Simulation summary

| Compound | Symmetry | System | Theory | Remark | Result | observed |
|---|---|---|---|---|---|---|
| InFeIr₂ | P4/mmm, No. 123 | P4/mmm chemical order, 67% hetero-pairs | PBEsol | - | ρ_calc 15.42 g/cm^3; average nearest-neighbor distance 2.688 angstrom | - |
| CuTiN₂ | Pnma, No. 62 | - | r2SCAN | - | ρ_calc 5.334 g/cm^3; average nearest-neighbor distance 1.981 angstrom; unit-cell parameter a 6.084 angstrom; unit cell dimension b 4.123 angstrom; unit-cell edge length c 6.921 angstrom; average distance from the Cu site to its 4 nearest neighbors 2.056 angstrom | - |
| Lu₄FeMg₃ | P4/mmm, No. 123 | - | r2SCAN | - | ρ_calc 7.332 g/cm^3; average nearest-neighbor distance 3.101 angstrom; unit-cell parameter a 3.318 angstrom; unit-cell edge length c 17.05 angstrom; average distance from the Mg site to its 14 nearest neighbors 3.460 angstrom | - |
| Ta₅In₂C₃ | R3̄m, No. 166 | - | r2SCAN | - | ρ_calc 13.30 g/cm^3; average nearest-neighbor distance 2.358 angstrom; unit-cell parameter a 3.130 angstrom; unit-cell edge length c 51.66 angstrom; average distance from the In site to its 12 nearest neighbors 3.076 angstrom | - |
| Ti₂Co₃Zn | P3̄m1, No. 164 | - | r2SCAN | - | ρ_calc 7.645 g/cm^3; average nearest-neighbor distance 2.458 angstrom; unit-cell parameter a 4.102 angstrom; unit-cell edge length c 10.08 angstrom; Ti-site bond distance averaged over the first neighbor shell 2.652 angstrom | - |
| Cd4Se2STe | P1 | P1 order with 80% unlike pairs | r2SCAN | - | ρ_calc 5.400 g/cm^3; average nearest-neighbor distance 2.624 angstrom; unit-cell parameter a 8.366 angstrom; unit cell dimension b 8.368 angstrom; unit-cell edge length c 8.734 angstrom | - |
| Ag₂CaGeS₂Se₂ | Fmm2, No. 42 | - | HSE06 | - | ρ_calc 4.441 g/cm^3; average nearest-neighbor distance 2.407 angstrom; unit-cell parameter a 8.691 angstrom; unit cell dimension b 8.806 angstrom; unit-cell edge length c 10.76 angstrom; average distance from the Ca site to its 4 nearest neighbors 2.844 angstrom | - |
| Mg₂MnIBr₅ | Cm, No. 8 | magnetic moments reversed on every other (001) plane | r2SCAN+rVV10 | - | ρ_calc 4.145 g/cm^3; average nearest-neighbor distance 2.684 angstrom | - |
| Sr₂LuFeO₆ | Fm3̄m, No. 225 | biaxial ε∥ = -1%, (001) plane | r2SCAN | not the ground state | ρ_calc 6.667 g/cm^3; average nearest-neighbor distance 2.059 angstrom; minimum first-shell coordination distance d_min of Lu 2.118 angstrom; longest Lu bond length in the first coordination shell 2.145 angstrom; perpendicular strain ε⊥ along the (001) normal 0.569 % | - |
| WPd₃ | Pm3̄n, No. 223 | - | r2SCAN | - | ρ_calc 13.83 g/cm^3; average nearest-neighbor distance 2.545 angstrom; unit-cell parameter a 4.944 angstrom; average distance from the Pd site to its 14 nearest neighbors 2.873 angstrom | - |
| PtRh₄ | I4/m, No. 87 | - | r2SCAN | - | ρ_calc 14.37 g/cm^3; average nearest-neighbor distance 2.685 angstrom; unit-cell parameter a 6.053 angstrom; unit-cell edge length c 3.828 angstrom; average distance from the Pt site to its 12 nearest neighbors 2.712 angstrom | - |
| PbGa₂Se₂Te₂ | Cccm, No. 66 | - | PBEsol | - | ρ_calc 6.322 g/cm^3; average nearest-neighbor distance 2.604 angstrom; unit-cell parameter a 6.504 angstrom; unit cell dimension b 10.94 angstrom; unit-cell edge length c 11.22 angstrom; average distance from the Pb site to its 8 nearest neighbors 3.280 angstrom | - |
| NbMo₂Se₄Te₂ | P6̄m2, No. 187 | - | r2SCAN+D3(BJ) | - | ρ_calc 6.859 g/cm^3; average nearest-neighbor distance 2.623 angstrom; unit-cell parameter a 3.381 angstrom; unit-cell edge length c 20.94 angstrom; average distance from the Nb site to its 6 nearest neighbors 2.780 angstrom | - |
| LiS | F-43m | - | r2SCAN | - | ρ_calc 1.613 g/cm^3; average nearest-neighbor distance 2.354 angstrom; unit-cell parameter a 5.436 angstrom; minimum nearest-neighbour distance for Li 2.354 angstrom | - |
| rock-salt SnSe | Fm-3m | - | rev-vdW-DF2 | - | ρ_calc 6.000 g/cm^3; average nearest-neighbor distance 3.013 angstrom; unit-cell parameter a 6.026 angstrom; minimum nearest-neighbour distance for Sn 3.013 angstrom | a = 6.02 Å (halite, 298 K); SnSe (Pnma): density = 6.179 g/cm³ |
| AlHfTi₂N₄ | P2/m, No. 10 | - | r2SCAN | - | ρ_calc 7.529 g/cm^3; average nearest-neighbor distance 2.108 angstrom; unit-cell parameter a 5.252 angstrom; unit cell dimension b 3.014 angstrom; unit-cell edge length c 5.272 angstrom; lattice parameter β (conventional cell) 109.3 degrees | - |